DFT results

| Crystal | Case | Method | Remark | Initial-state Bader charge of N (no core hole) [e] | Bader charge of N with the core hole (hole charge included) [e] |
|---|---|---|---|---|---|
| clean β-Si₃N₄(0001) slab | surface N atom (bonded to H and 2 Si; 0.3 Å below the adsorbate-free surface's top heavy atom) beside reacted HCl (split into Cl (on Si) and H (on N)), coverage 0.67 per nm² | r²SCAN on r²SCAN+rVV10 geometries | the surface is metastable, as it has a lower form; other products may be lower | -1.97 | -1.57 |